When a C atom (in C2H5Zn; bonded to 3 H and C) of the adsorbed product of the step O-H* + ZnEt2 → O-ZnEt* + C2H6 on hydroxylated monoclinic HfO2(001), with 7.6 bridging OH per nm² (coverage 0.95 per nm²) is calculated with r²SCAN ΔSCF on r²SCAN+rVV10 geometries (remark: its lab check passed, but had no case like this; the product may have lower forms), the C 1s BE (vs. E_vac of the adsorbate-free surface, one-point calibration to experiment) is 289.36 eV.